First-principles data

formula; symmetry; theory; result
trigonal Ba2SbTe2F3; P3m1, No. 156; HSE06 with spin-orbit coupling; "ΔE_valley (VBM, HSE06) 94 meV; difference between the minimum direct gap and the fundamental gap (HSE06+SOC) 0.49 eV"
tetragonal Sr3CaH4Br4; P4mm, No. 99; HSE06 with spin-orbit coupling; ΔE_valley (VBM, HSE06) 0.000 meV